According to r²SCAN+rVV10, the reaction HfCp(NMe2)3 → C11H22HfN3* + H* (by C-H scission; HfCp(NMe2)3 = (cyclopentadienyl)tris(dimethylamido)hafnium) at a full inhibitor layer of 3-hexyne (bound by hexyne → C6H9* + ½ H2; 3.4 per nm²), less one molecule per cell, on bare W(110) (1.48 nm² cell) has a C–H distance between the reacting atoms in the transition state of 1.64 angstrom, a H–W distance between the reacting atoms in the transition state of 1.86 angstrom and a C–W distance between the reacting atoms in the transition state of 2.35 angstrom.